{"compound": "La2GeO4S", "space_group": "Pbcm", "method": "HSE", "volume per atom [Å³ per atom]": 16.9}
{"compound": "Ca6HfO8", "space_group": "Fmmm", "method": "HSE", "E_form [eV per atom]": -3.12}